Calculations on CsBiTe2(10-17) surface in R-3m, No. 166 with r²SCAN+rVV10 yield an E_surf of 0.3 J/m^2.
With r²SCAN+rVV10, we obtain for Pd4Ag7Au(001) surface in P1, No. 1 an E_surf of 1.4 J/m^2.